Simulation summary

Within rVV10, VWSe2Te2 [P-6m2] is found to have a calculated energy band gap of 0.00 eV.
Pb$_{5}$S$_{4}$Te [R-3m] (-2% isotropic strain within the (11-20) plane) was studied in PBE0, where its calculated energy band gap equals 1.22 eV.
Within r2SCAN+rVV10, D019 WCo$_{3}$ (under biaxial strain of +3% in the (10-10) plane, other dimensions fixed) is found to have a DOS within ~0.2 eV of E$_{F}$ of 0.512 states/eV per atom, an electron spin polarization in an energy window around E$_{F}$ of 7.09 % and a maximum spin magnetic moment on a single atom of 0.970 μ_B.
Cr$_{2}$MoFe [Fm-3m] was studied in r2SCAN (remark: not the ground state; doubtful), where its total magnetic moment per atom equals 0.44 μ_B/atom.
Mg$_{2}$CdHg$_{4}$S$_{7}$ [R3m] (under biaxial strain of +1.5% in the (0001) plane, other dimensions fixed) was studied in PET-MAD-S 1.6+D3(BJ) (machine-learned potential), where its ΔE vs. the undeformed cell equals 4.375 meV per atom and its half-trace of the in-plane stress tensor (compression negative) equals 1.853 GPa.
rubidium tantalate [R-3] (cell parameters taken from KTaO$_{3}$) was studied in r2SCAN, where its lowest optical-branch frequency at the BZ center (negative for an imaginary mode) equals 92.69 1/cm.
Within SOGGA11, IrNiCuAl [F-43m] is found to have an elastic stiffness c44 of 110.9 GPa and a ν$_{H}$ of 0.355.
Ti$_{3}$Se$_{5}$S [P31m] was studied in rVV10, where its DOS within ~0.4 eV of E$_{F}$ equals 0.395 states/eV per atom, its shear modulus (VRH average) equals 23.98 GPa, its Young's modulus (Voigt–Reuss–Hill average) equals 59.61 GPa, its highest phonon frequency at q = 0 for the cell used in the calculation equals 314.8 1/cm, its formation energy referenced to the P-3m1 phases of TiSe$_{2}$ and TiS$_{2}$ equals 0.321 meV per atom and its ν$_{H}$ equals 0.243.
Within HSE06, NbTi2C2 [R-3m] is found to have a formation energy of -0.83 eV per atom.
Within GW (G0W0@PBEsol), HfSiGe$_{2}$O$_{8}$ [Pmmm] is found to have a calculated minimum vertical band gap of 3.535 eV.
Within SevenNet-l3i5 (machine-learned potential), MgCa$_{4}$O$_{5}$ [I4/m] is found to have a lowest optical-branch frequency at the BZ center (negative for an imaginary mode) of -113.7 1/cm.
MgSr$_{2}$Zn [P4/mmm] was studied in HSE06, where its elastic stiffness c13 equals 18.24 GPa, its elastic stiffness c33 equals 26.70 GPa, its elastic stiffness c44 equals 21.04 GPa, its ν$_{H}$ equals 0.265, its aggregate compressional wave velocity V$_{P}$ equals 3.412 km s⁻¹ and its polycrystalline transverse sound velocity equals 1.931 km s⁻¹.